Calculated properties

At the RPBE//r2SCAN+rVV10 level, an inhibitor layer of butanethiol (bound by BuSH → C4H9S* + ½ H2) on Ru(0001)-(2×2)-O (0.25 ML, hcp sites) (lateral cell area: 1.76 nm²) (remark: r2SCAN+rVV10 missed its lab check on layers' densities and losses) shows a full-layer coverage, until sites run out or further molecules gain over 1.6 eV less than the first of 5.7 molecules per nm².
According to transition-state theory on HSE06-D3(BJ)//r2SCAN+rVV10, bis(ethylcyclopentadienyl)ruthenium adsorbed on a full inhibitor layer of aniline (bound by aniline → C6H6N* + H*; 1.7 per nm²) on bare a-HfO2 (lateral cell area: 1.19 nm²) (remark: not checked against measurements; crowded by its periodic images; one patch of a glass that a learned potential made; with estimated vibrations) has an Arrhenius activation energy Ea,des for desorption of the intact molecule, T = 250 °C of 1.08 eV, a log10(k_des/s⁻¹) for molecular desorption at 150 °C of 5.4, a log10(k_des/s⁻¹) for molecular desorption at 250 °C of 7.8 and a log10(k_des/s⁻¹) for molecular desorption at 350 °C of 9.5.
According to transition-state theory on r2SCAN+rVV10, tetrakis(dimethylamido)hafnium adsorbed on a full inhibitor layer of aniline (bound by aniline → C6H6N* + ½ H2; 3.9 per nm²) on clean Cu(100) surface (cell footprint 1.01 nm², gas pressure set to 10 Pa) (remark: not checked against measurements; with estimated vibrations) has a log10(equilibrium coverage) of the molecularly adsorbed species at 250 °C, as a fraction of sites and with reactions neglected of -8.4.
At the rev-vdW-DF2//r2SCAN+rVV10 level, the reaction [C6H5O3P]H* + Ru(EtCp)2 → [C6H5O3P]Ru(EtCp)* + EtCpH (Ru(EtCp)2 = bis(ethylcyclopentadienyl)ruthenium) at a full inhibitor layer of phenylphosphonic acid (bound by PhPO3H2 + OH* → PC6H6O3* + H2O; 3.4 per nm²) on amorphous SiO2 with 4.1 OH per nm² (1.45 nm² cell) (remark: not checked against measurements; from a constrained structure, not a true saddle; one patch of a glass that a learned potential made; the slab has a lower form) shows a transition-state energy relative to the separated reactants of 1.80 eV and an activation energy from the adsorbed state of 2.41 eV.
According to RPBE//r2SCAN+rVV10, a full inhibitor layer of (dimethylamino)trimethylsilane (bound by SiMe3(NMe2) → SiC5H14N* + ½ H2) on distorted cubic TaN(100), bare (1.54 nm² surface unit cell, packing density 1.9 molecules/nm²) (remark: r2SCAN+rVV10 missed its lab check on layers' densities and losses; its electronic state is in doubt) has an average ΔE of reaction per molecule of 0.58 eV.
At the transition-state theory on rev-vdW-DF2//r2SCAN+rVV10 level, the reaction O-H* + Ru(tmm)(CO)3 → O-Ru(CO)3(tmm·H)* (Ru(tmm)(CO)3 = tricarbonyl(trimethylenemethane)ruthenium) at a full inhibitor layer of 3-hexyne (bound by hexyne + H* → C6H11*; 3.1 per nm²) on O-terminated TiN(111) with 1 ML O on the sites of the next N layer and H on 1/3 of the O atoms (cell footprint 1.62 nm², gas pressure set to 10 Pa) (remark: not checked against measurements; a structure isn't fully relaxed; from a constrained structure, not a true saddle; other bonds change too; the final products' energy is unknown; with estimated vibrations) shows a log10 of the net turnover frequency in s⁻¹ at 150 °C, neglecting competing reactions of -38.6, a log10 of the net turnover frequency in s⁻¹ at 250 °C, neglecting competing reactions of -31.3 and a log10 of the net turnover frequency in s⁻¹ at 350 °C, neglecting competing reactions of -26.3.
According to transition-state theory on r2SCAN+rVV10, the reaction Y(MeCp)3 → C18H20Y* + H* (by C-H scission; Y(MeCp)3 = tris(methylcyclopentadienyl)yttrium) at a full inhibitor layer of aniline (bound by aniline → C6H6N* + ½ H2; 2.7 per nm²), less one molecule per cell, on clean W(110) surface (cell footprint 1.48 nm², gas pressure set to 10 Pa) (remark: not checked against measurements; an unconfirmed saddle; assumes that the H is carried off; with estimated vibrations) has a log10 of the net turnover frequency in s⁻¹ at 150 °C, neglecting competing reactions of 4.1, a log10 of the net turnover frequency in s⁻¹ at 250 °C, neglecting competing reactions of 4.1 and a log10 of the net turnover frequency in s⁻¹ at 350 °C, neglecting competing reactions of 4.1.
According to optB88-vdW//r2SCAN+rVV10, the reaction Cl* + Si3H8 → SiH3* + SiH2(SiH3)Cl on Si(100)-(2×1), with one Cl on each dimer atom (1.18 nm² cell) (remark: not checked against measurements; other bonds change too) has a reaction energy from the separated reactants to the adsorbed products of -0.67 eV, a net reaction energy with reactants and products at infinite separation of -0.25 eV and a by-product desorption energy of 0.42 eV.
According to transition-state theory on rev-vdW-DF2//r2SCAN+rVV10, MoOF4 adsorbed on a full inhibitor layer of acetic acid (bound by AcOH → C2H3O* + O* + ½ H2; 3.9 per nm²) on bare Mo(110) (1.54 nm² cell, gas at 10 Pa) (remark: not checked against measurements; with estimated vibrations) has a log10(equilibrium coverage) of the molecularly adsorbed species at 400 °C, as a fraction of sites and with reactions neglected of -3.7.
According to transition-state theory on rev-vdW-DF2//r2SCAN+rVV10, tetraisopropoxohafnium adsorbed on clean Pt(111) surface (cell footprint 1.67 nm², gas pressure set to 10 Pa) (remark: this method missed its lab check on desorption; its electronic state is in doubt) has a log10(equilibrium coverage) of the molecularly adsorbed species at 250 °C, as a fraction of sites and with reactions neglected of 0.0.
At the transition-state theory on HSE06-D3(BJ)//r2SCAN+rVV10 level, the reaction O-H* + Ru(EtCp)(dmpd) → O-Ru(EtCp)* + Hdmpd (Ru(EtCp)(dmpd) = (2,4-dimethylpentadienyl)(ethylcyclopentadienyl)ruthenium) on hydroxylated monoclinic ZrO2(-111), with 4.5 bridging OH per nm² (1.33 nm² cell, gas at 10 Pa) (remark: r2SCAN+rVV10 missed its lab check on sticking probabilities) shows a log10 of the net turnover frequency in s⁻¹ at 150 °C, neglecting competing reactions of -3.2, a log10 of the net turnover frequency in s⁻¹ at 250 °C, neglecting competing reactions of -2.5, a log10 of the net turnover frequency in s⁻¹ at 350 °C, neglecting competing reactions of -2.1 and a log10 of the net turnover frequency in s⁻¹ at 450 °C, neglecting competing reactions of -1.8.
According to optB88-vdW//r2SCAN+rVV10, the reaction Hf(NMe2)4 → C8H23HfN4* + H* (by C-H scission; Hf(NMe2)4 = tetrakis(dimethylamido)hafnium) on bare TiC(100) (1.21 nm² cell) (remark: r2SCAN+rVV10 missed its lab check on barriers) has an activation energy from the adsorbed state of 1.18 eV and a transition-state energy relative to the separated reactants of -1.36 eV.
According to r2SCAN+rVV10, tetrakis(dimethylamido)hafnium adsorbed on a full inhibitor layer of butanethiol (bound by BuSH → C4H9S* + ½ H2; 7.0 per nm²) on clean Rh(111) surface (lateral cell area: 0.99 nm²) (remark: r2SCAN+rVV10's magnetism here may be an artefact) has an interatomic distance of the closest molecule–inhibitor hydrogen–hydrogen pair of 2.22 angstrom, a vertical position of the precursor's Hf atom relative to the topmost non-hydrogen atom of the unperturbed layer, positive above of 4.3 angstrom and a net molecular charge in the adsorbed state (Bader partitioning) of 0.01 e.
At the transition-state theory on optB88-vdW//r2SCAN+rVV10 level, HfCl4 adsorbed on a full inhibitor layer of bis(dimethylamino)dimethylsilane (bound by SiMe2(NMe2)2 + H* → SiC4H12N* + C2H7N; 2.0 per nm²), less one molecule per cell, on native oxide of molybdenum, modeled as amorphous MoO3 with 4.1 OH per nm² (cell footprint 1.46 nm², gas pressure set to 10 Pa) (remark: not checked against measurements; one patch of a glass that a learned potential made; with estimated vibrations) shows a log10(equilibrium coverage) of the molecularly adsorbed species at 250 °C, as a fraction of sites and with reactions neglected of -1.4.